{"formula": "4H-silicon carbide", "case": "interstitial oxygen atom paired with silicon on the carbon site, at the h site of C, total magnetic moment 0 μ_B for q = +2 and 1 μ_B for q = +1, metastable configuration for q = +1", "xc": "DD-r2SCAN", "remark": "one charge is never the lowest (negative U)", "offset ΔQ of the potential energy curve minima for charge states +2 and +1 [amu^½ Å]": 4.15, "maximum atomic displacement between charge states +2 and +1 [Å]": 0.55}